First-principles data

r²SCAN ΔSCF on r²SCAN+rVV10 geometries run on bare (0001)-oriented ruthenium surface, surface Ru atom (bonded to 9 Ru, and to C of the adsorbate; 0.1 Å above the adsorbate-free surface's top heavy atom; one of 2 alike) beside the adsorbed product of the step Co(C5H5)(CO)* → Co(C5H5)* + CO* (earlier: CoCp(CO)2 dissociates at its bond to CO), adsorbed at an areal density of 0.99/nm² (remark: its lab check passed, but had no case like this; not fully relaxed in its magnetic state; may be in another magnetic state; the product may have lower forms) finished: BE(Ru 3d5/2) relative to the Fermi edge with single-line experimental calibration = 279.94 eV, Ru 3d5/2 core-level shift with respect to the substrate line = -0.06 eV, initial-state part of BE(Ru 3d5/2) − BE(substrate Ru 3d5/2) = -0.22 eV, final-state term of ΔE_B(Ru 3d5/2) relative to the substrate peak = 0.16 eV